First-principles data

Within DFT (r2SCAN), BaMg4Ag2 [R-3m] is found to have a Ba 5p PDOS per atom integrated over occupied states of 6.0, a DOS-weighted average of E − EF over occupied Ba 5p states of -14.22 eV, an Ag 4d PDOS per atom integrated over occupied states of 9.9 and a DOS-weighted average of E − EF over occupied Ag 4d states of -5.21 eV. C20H28MnNa2O26 [C2/m] was studied in r2SCAN+U+rVV10, where its O 2p PDOS per atom integrated over occupied states equals 4.8 and its occupied O 2p band center relative to the valence band maximum equals -4.57 eV. Within DFT (r2SCAN), Au8GaGe2 [P2/m] is found to have an Au 5d PDOS per atom integrated over occupied states of 9.7, a DOS-weighted average of E − EF over occupied Au 5d states of -4.74 eV, a Ga 4s PDOS per atom integrated over occupied states of 1.4, a DOS-weighted average of E − EF over occupied Ga 4s states of -6.91 eV, a Ga 4p PDOS per atom integrated over occupied states of 2.5 and a DOS-weighted average of E − EF over occupied Ga 4p states of -4.51 eV. tetragonal AgAu3Ga4Y2 [P-4m2] was studied in DFT (r2SCAN), where its Y 4d PDOS per atom integrated over occupied states equals 2.0, its DOS-weighted average of E − EF over occupied Y 4d states equals -2.34 eV, its Ag 4d PDOS per atom integrated over occupied states equals 9.7, its DOS-weighted average of E − EF over occupied Ag 4d states equals -5.32 eV, its Au 5d PDOS per atom integrated over occupied states equals 9.5 and its DOS-weighted average of E − EF over occupied Au 5d states equals -5.43 eV. Within DFT (r2SCAN), orthorhombic Ag3CuLa2 [Fmmm] is found to have a La 5d PDOS per atom integrated over occupied states of 2.3, a DOS-weighted average of E − EF over occupied La 5d states of -2.06 eV, a La 4f PDOS per atom integrated over occupied states of 0.1, a DOS-weighted average of E − EF over occupied La 4f states of -1.84 eV, a Cu 3d PDOS per atom integrated over occupied states of 9.7 and a DOS-weighted average of E − EF over occupied Cu 3d states of -2.74 eV. orthorhombic Cd2Sb2O7 (cadmium pyroantimonate) [Imma] was studied in DFT (r2SCAN), where its O 2p PDOS per atom integrated over occupied states equals 5.1 and its occupied O 2p band center relative to the valence band maximum equals -2.59 eV. monoclinic AuCuS2Se2 [P21/m] was studied in DFT (r2SCAN), where its Cu 3d PDOS per atom integrated over occupied states equals 9.7, its occupied Cu 3d band center relative to the valence band maximum equals -2.18 eV, its Au 5d PDOS per atom integrated over occupied states equals 9.2, its occupied Au 5d band center relative to the valence band maximum equals -4.87 eV, its Se 4p PDOS per atom integrated over occupied states equals 4.3 and its occupied Se 4p band center relative to the valence band maximum equals -3.80 eV. Within DFT (r2SCAN), hexagonal GeNbNi6 [P-6m2] is found to have a Ge 4p PDOS per atom integrated over occupied states of 3.1 and a DOS-weighted average of E − EF over occupied Ge 4p states of -5.00 eV.